zinc metaborate (0001) surface (R-3) | r²SCAN | valence band maximum below the vacuum level: 6.53 eV
Cd$_{4}$Ta$_{2}$O$_{9}$ (101) surface (P2$_{1}$/c, #14) | r²SCAN | valence band maximum below the vacuum level: 6.54 eV
CaO$_{3}$ (101) surface (P$\bar{4}$2$_{1}$m, #113) | r2SCAN+rVV10 | valence band maximum below the vacuum level: 4.80 eV
ZnBe$_{4}$Se$_{5}$ (10$\bar{3}$) surface (C2, #5) | r2SCAN+rVV10 | valence band maximum below the vacuum level: 6.19 eV
Nb$_{3}$I$_{7}$ (010) surface (Cmce, #64) | r2SCAN+rVV10 | valence band maximum below the vacuum level: 5.29 eV
chalcopyrite BeGeAs$_{2}$ (110) surface | r²SCAN | valence band maximum below the vacuum level: 5.25 eV
ZnAl$_{3}$SnN$_{5}$ (100) surface (I$\bar{4}$, #82) | r²SCAN | valence band maximum below the vacuum level: 5.44 eV
LiBa$_{2}$YH$_{4}$O$_{2}$ (101) surface (I4/mmm, #139) | r²SCAN | valence band maximum below the vacuum level: 4.63 eV
ZnZrSn5O13 (C2/m), (100) surface | r²SCAN | valence band maximum below the vacuum level: 7.41 eV
ZnBeSe$_{2}$ (100) surface (Pmc2$_{1}$, #26) | r²SCAN | valence band maximum below the vacuum level: 6.18 eV
LiSrOF (101) surface (Pnma, #62) | r²SCAN | valence band maximum below the vacuum level: 4.42 eV
Mg2CdS3 (Cmc21), (110) surface | r²SCAN | valence band maximum below the vacuum level: 6.72 eV
TlNdP$_{2}$S$_{7}$ (100) surface (P2$_{1}$/c, #14) | r2SCAN+rVV10 (remark: 4f levels left out) | valence band maximum below the vacuum level: 6.10 eV
La2HfRuO6 (11-2) surface (P21/c) | r²SCAN | valence band maximum below the vacuum level: 3.77 eV
BiCoTeO$_{6}$ (0001) surface (P$\bar{3}$1c, #163), nonmagnetic calculation | r²SCAN | valence band maximum below the vacuum level: 4.71 eV
CsGdZnSe$_{3}$ (010) surface (Cmcm, #63) | r2SCAN+rVV10 | valence band maximum below the vacuum level: 3.22 eV